First-principles data

At the DFT (PBEsol) level, ZnSiO3 [Ibam] (+1.5% uniaxial strain along [100]) shows a largest Si–ligand distance in the first coordination shell of 1.631 Å and an average strain perpendicular to the loading direction of -0.629 %.
According to DFT (PBEsol), monoclinic LuScSi<sub>2</sub>O<sub>7</sub> [C2] ((001) in-plane biaxial strain of -1.5%) has a largest Si–ligand distance in the first coordination shell of 1.641 Å and an out-of-plane strain ε<sub>⊥</sub> for the (001) orientation of 1.581 %.
According to DFT (PBEsol), La2HgPbSi2 [Imm2] (+1.5% uniaxial strain along [100]) has a largest Si–ligand distance in the first coordination shell of 2.638 Å and an average strain perpendicular to the loading direction of -0.472 %.
According to DFT (PBE), monoclinic Ti<sub>2</sub>ZrMoSi<sub>4</sub> [Pm] ([100] axis strained uniaxially by +3.6%) has a largest Si–ligand distance in the first coordination shell of 2.875 Å and an average strain perpendicular to the loading direction of -0.881 %.
At the DFT (PBE) level, ZrTaSiGe [Pmm2] shows a largest Si–ligand distance in the first coordination shell of 3.280 Å.
At the DFT (PBEsol) level, monoclinic ordered Ge<sub>0.5</sub>Si<sub>0.5</sub>O<sub>2</sub> [C2] ((001) in-plane biaxial strain of -3%) shows a largest Si–ligand distance in the first coordination shell of 1.633 Å and an out-of-plane strain ε<sub>⊥</sub> for the (001) orientation of 0.762 %.
According to DFT (PBE), MnP-type platinum silicide ([001] axis strained uniaxially by -0.8%) has a largest Si–ligand distance in the first coordination shell of 2.895 Å and an average strain perpendicular to the loading direction of 0.280 %.
According to DFT (PBEsol), monoclinic In<sub>2</sub>Si<sub>2</sub>O<sub>7</sub> (indium disilicate) [C2/m] (at 3 GPa) has a largest Si–ligand distance in the first coordination shell of 1.640 Å and a volumetric change of -1.806 %.
At the r2SCAN meta-GGA level, YRe2SiC [Cmcm] (+1% uniaxial strain along [001]) shows a largest Si–ligand distance in the first coordination shell of 2.493 Å and an average strain perpendicular to the loading direction of -0.340 %.
At the DFT (PBEsol) level, Ge15Si [Pm] (at 3 GPa) shows a largest Si–ligand distance in the first coordination shell of 2.400 Å and a volumetric change of -3.828 %.
According to DFT (PBE), monoclinic CoNiSi<sub>4</sub> [C2/m] ([001] axis strained uniaxially by +3%) has a largest Si–ligand distance in the first coordination shell of 2.830 Å and an average strain perpendicular to the loading direction of -0.833 %.
At the DFT (PBE) level, SiGe [C2/m] (+0.75% biaxial strain in the (100) plane) shows a largest Si–ligand distance in the first coordination shell of 2.449 Å and an out-of-plane strain ε<sub>⊥</sub> for the (100) orientation of -0.316 %.